DFT results

Task: estimate the HSE06 result for substitutional Al on the Ti site in the TiN(111)/m-HfO₂(001)/TiN(111) metal–insulator–metal stack (in the electrode's outer plane at interface 1, at a site bonded to 1 Hf + 3 N + 1 O, 6.3×10¹³ per cm²) (remark: one site in one model; far spins add noise; a hybrid's energy for a metal is a doubtful reference; not checked against measurements).
Answer: formation energy at the Fermi level of the electrode, with fcc Al and hcp Ti as reservoirs 1.34 eV

Task: estimate the HSE06 result for an O vacancy in a stack of orthorhombic Hf0.5Zr0.5O2 between W(001) electrodes with 6.0 more O per nm² (6.5 Å from the electrode's outer plane at interface 2, in the orthorhombic Hf0.5Zr0.5O2, at a site bonded to 1 Hf + 2 Zr, 7.5×10¹³ per cm²) (remark: one site in one model; includes a wider rearrangement of the stack; not checked against measurements).
Answer: ΔEf at the gate-electrode Fermi level, O₂ molecules as reference 5.03 eV, scavenging energy for moving this site's O to an interstitial site inside the electrode (negative = favourable) 5.32 eV and ΔE for O transfer from this site to the nearest interface (negative = exothermic) 1.98 eV

Q: What does HSE06 give for interstitial O in a stack of monoclinic HfO2(010) between W(110) electrodes with 5.6 more O per nm² (9.7 Å from the electrode's outer plane at interface 1, in the monoclinic HfO2, 9.4×10¹³ per cm²) (remark: one site in one model; includes a wider rearrangement of the stack; a lone defect's would differ; only one void was searched; not checked against measurements)?
A: The ΔEf at the gate-electrode Fermi level, O₂ molecules as reference is -1.05 eV.

Task: estimate the PBEsol result for La on Hf's site in a stack of amorphous HfO₂ between Ti₃AlC(001) electrodes (2.7 Å from the electrode's outer plane at interface 1, at a site bonded to 1 Al + 5 O, 7.2×10¹³ per cm²) (remark: one site in one model; not checked against measurements).
Answer: E^f(EF = EF,electrode) with μ_La from dhcp La and μ_Hf from hcp Hf -0.94 eV

Task: estimate the r2SCAN result for substitutional Al on the Hf site in the TiN(111)/orthorhombic Hf₀.₅Zr₀.₅O₂/TiN(111) stack with 5.6 extra O atoms per nm² (7.8 Å from the electrode's outer plane at interface 1, in the orthorhombic Hf0.5Zr0.5O2, at a site bonded to 7 O, 6.3×10¹³ per cm²) (remark: one site in one model; not checked against measurements).
Answer: formation energy at the Fermi level of the electrode, with fcc Al and hcp Hf as reservoirs 1.10 eV

Task: estimate the LAK result for substitutional Al on the Zr site in the TiN(001)/m-ZrO₂(010)/TiN(001) MIM stack, O-rich by 5.5 per nm² (5.9 Å from the electrode's outer plane at interface 1, in the monoclinic ZrO2, at a site bonded to 7 O, 9.2×10¹³ per cm²) (remark: one site in one model; not checked against measurements).
Answer: formation energy at the Fermi level of the electrode, with fcc Al and hcp Zr as reservoirs 2.18 eV

Q: What does r2SCAN give for H on the O site of an amorphous Al₂O₃ film stacked between Mo(110) electrodes (8.8 Å from the electrode's outer plane at interface 1, in the amorphous Al2O3, at a site bonded to 3 Al, 8.9×10¹³ per cm²) (remark: one site in one model; the defect moves or rebonds away from this site; includes a wider rearrangement of the stack; a lone defect's would differ; not checked against measurements)?
A: The E_form (EF = electrode Fermi level, μ referenced to molecular H₂ and O₂) is 4.40 eV.

Task: estimate the HSE06 result for a Ta vacancy in a stack of amorphous HfO2 between TaN(001) electrodes (in the electrode's outer plane at interface 1, at a site bonded to 5 N + 1 O, 8.0×10¹³ per cm²) (remark: one site in one model; a hybrid's energy for a metal is a doubtful reference; not checked against measurements).
Answer: formation energy at the electrode's Fermi level (against bcc Ta) 0.42 eV

Q: What does LAK give for an O vacancy in a stack of monoclinic HfO2(010) between Pt(111) electrodes (2.1 Å from the electrode's outer plane at interface 2, at a site bonded to 3 Hf + 1 Pt, 9.4×10¹³ per cm²) (remark: one site in one model; run without spin; not checked against measurements)?
A: The ΔEf at the gate-electrode Fermi level, O₂ molecules as reference is 2.57 eV, the scavenging energy for moving this site's O to an interstitial site inside the electrode (negative = favourable) is 3.83 eV and the ΔE for O transfer from this site to the nearest interface (negative = exothermic) is 0.08 eV.

Task: estimate the HSE06 result for hydrogen interstitial in an tungsten(110)/amorphous Al₂O₃/tungsten(110) stack (1.1 Å from the electrode's outer plane at interface 1, 8.8×10¹³ per cm²) (remark: one site in one model; not checked against measurements).
Answer: ΔEf at the gate-electrode Fermi level, H₂ molecules as reference -0.83 eV

Q: What does LAK give for single missing O atom in a stack of amorphous Al₂O₃ between two TaN(001) electrodes with 4.8 further O atoms per nm² (7.8 Å from the electrode's outer plane at interface 2, in the amorphous Al2O3, at a site bonded to 3 Al, 8.0×10¹³ per cm²) (remark: one site in one model; not checked against measurements)?
A: The ΔEf at the gate-electrode Fermi level, O₂ molecules as reference is 6.84 eV, the scavenging energy for moving this site's O to an interstitial site inside the electrode (negative = favourable) is 5.38 eV and the ΔE for O transfer from this site to the nearest interface (negative = exothermic) is 3.71 eV.